DFT results

* LuHTeSe (space group Pm): rVV10 directional harmonic mean hole mass ⟨1/m_h*⟩⁻¹ 0.306 m₀, Hill shear modulus 15.27 GPa, E_VRH 38.11 GPa, Voigt-Reuss-Hill Poisson ratio ν_VRH 0.247
* Cs2GeF4Br2 (space group No. 139): r2SCAN+SOC directional harmonic mean hole mass ⟨1/m_h*⟩⁻¹ 3.169 m₀